{"compound": "2H-SnS2", "space_group": "P-3m1", "method": "PBE+D3(BJ)", "ΔEf [eV/atom]": -0.53, "expt.": "formation enthalpy = -167.4 kJ/mol (298 K)"}